Simulation summary

interstitial O in amorphous In-Ga oxide (In:Ga = 1:2) (at a site where it rests at charge 0 as a peroxide ion, with O bonded to Ga at 1.95 Å, In at 2.18 Å, and O bonded to In at 2.14 Å, In at 2.15 Å) was studied in HISS (remark: a learned potential made the glass; not checked against measurements, and a related check on crystals missed; a single hole may be bound too weakly; one site in one model; includes a lasting rearrangement of the glass), where its effective electron–electron correlation energy U equals -1.37 eV.
Within HSE06 (relaxed in HSE06), interstitial O in a non-crystalline In-Ga-Zn mixed oxide (In:Ga:Zn = 3:1:1 by moles of metal) (at a site where it rests at charge 0 as a peroxide ion, with O bonded to Zn at 1.96 Å, In at 2.22 Å, In at 2.26 Å, and O bonded to Ga at 2.03 Å, Zn at 2.05 Å, In at 2.59 Å) (remark: a learned potential made the glass; not checked against measurements, and a related check on crystals missed; one site in one model; a lower form of another sort isn't counted) is found to have an effective electron–electron correlation energy U of -0.62 eV.
Within HSE06, O at an interstitial site in a-Ga$_2$O$_3$ (at a site where it rests at charge 0 as a peroxide ion, with O bonded to Ga at 1.93 Å, Ga at 1.95 Å, and O bonded to Ga at 1.93 Å) (remark: a learned potential made the glass; not checked against measurements, and a related check on crystals missed; a single hole may be bound too weakly; one site in one model) is found to have an effective electron–electron correlation energy U of -0.42 eV.
V_O defect in the interface region of a-Al$_2$O$_3$ on a-SiO$_2$ (0.5 Å into the amorphous Al2O3 from interface 2, at a site bonded to 3 Al) was studied in HISS (remark: one site in one model; includes a wider rearrangement of the stack; not converged with the cell's size; a lower structure may be missing; the same calculation in HSE06 missed its lab check), where its effective Hubbard correlation energy U of the defect at charge +1 equals -0.92 eV.
interstitial oxygen in amorphous indium gallium oxide (In:Ga = 1:5) (at a site where it rests at charge 0 as a peroxide ion, with O bonded to Ga at 1.89 Å, In at 2.19 Å, and O bonded to Ga at 1.92 Å, Ga at 1.99 Å) was studied in DD-PBE0 (remark: a learned potential made the glass; not checked against measurements, and a related check on crystals missed; a single hole may be bound too weakly; one site in one model; a lower form of another sort isn't counted), where its effective electron–electron correlation energy U equals -0.92 eV.
Within r2SCAN, interstitial O in amorphous In2O3 (at a site where it rests at charge 0 as a peroxide ion, with O bonded to In at 2.17 Å, In at 2.46 Å, In at 2.46 Å, and O bonded to In at 2.12 Å, In at 2.22 Å) (remark: a learned potential made the glass; not checked against measurements, and a related check on crystals missed; a single hole may be bound too weakly; one site in one model; includes a lasting rearrangement of the glass) is found to have an effective electron–electron correlation energy U of -0.33 eV.
interstitial O in a non-crystalline In-Ga-Zn mixed oxide (In:Ga:Zn = 5:1:3 by moles of metal) (at a site where it rests at charge 0 as a peroxide ion, with O bonded to Ga at 1.87 Å, In at 2.20 Å, and O bonded to Zn at 1.98 Å, Zn at 2.07 Å) was studied in r2SCAN (remark: a learned potential made the glass; not checked against measurements, and a related check on crystals missed; a single hole may be bound too weakly; one site in one model), where its effective electron–electron correlation energy U equals 0.02 eV.
Within HISS, interstitial hydrogen near the interface of a pseudomorphic Si$_{0.5}$Ge$_{0.5}$ layer on Si(001) (4.2 Å into the Si0.5Ge0.5 from interface 1, bonded to 2 Si at charge +1, bonded to 1 Si at charge -1) (remark: one site in one model; the same calculation in HSE06 missed its lab check) is found to have an effective Hubbard correlation energy U of the defect at charge 0 of -0.38 eV.
Within HSE06, V_O near the interfaces of SiO$_2$ on polar-terminated GaN (1.4 Å into the amorphous SiO2 from interface 2, the N face, (000-1), of GaN against SiO2, at a site bonded to 2 Si) (remark: one site in one model; includes a wider rearrangement of the stack; not converged with the cell's size; this method missed its lab check) is found to have an effective Hubbard correlation energy U of the defect at charge +1 of -2.44 eV.
Within HSE06, nitrogen substituting for oxygen in amorphous indium gallium zinc oxide (In:Ga:Zn = 2:2:1) (at an O site originally bonded to In at 2.05 Å, In at 2.07 Å, In at 2.14 Å) (remark: a learned potential made the glass; not checked against measurements, and a related check on crystals missed; a single hole may be bound too weakly; one site in one model) is found to have an effective electron–electron correlation energy U of -0.30 eV.
interstitial H near the interface of amorphous Al2O3 on amorphous InGaZn4O7 (1.7 Å into the amorphous InGaZn4O7 from interface 2, bonded to 1 O at charge +1, bonded to 2 Zn at charge -1) was studied in r2SCAN (remark: one site in one model; its depth differs with its charge; the same calculation in HSE06 missed its lab check), where its effective Hubbard correlation energy U of the defect at charge 0 equals -3.44 eV.
V_O near the Al$_2$O$_3$/Si(001) interface (1.4 Å into the amorphous Al2O3 from interface 1, the upper (001) face of Si against Al2O3, at a site bonded to 2 Al + 1 Si) was studied in TASK (remark: one site in one model; a nearby site is lower; a lower state of another sort isn't counted; a lower structure may be missing; the same calculation in HSE06 missed its lab check), where its effective Hubbard correlation energy U of the defect at charge +1 equals 0.74 eV.